Simulation summary

## amorphous SiO2 surface with an OH density of 4.1 nm⁻², reaction O-H* + MoO2Br2 → O-MoO2Br* + HBr, A = 1.45 nm² per cell
r2SCAN+rVV10 results
remark: one patch of a glass that a learned potential made; the slab has a lower form
d_TS(H–Br) of the bond formed in the reaction: 1.75 Å
d_TS(Mo–O) of the bond formed in the reaction: 2.05 Å
d_TS(O–H) of the bond cleaved in the reaction: 1.15 Å
d_TS(Mo–Br) of the bond cleaved in the reaction: 3.64 Å
TS imaginary frequency (lower bound): 38 cm⁻¹
zero-point energy of the transition state less that of the separated reactants: -0.10 eV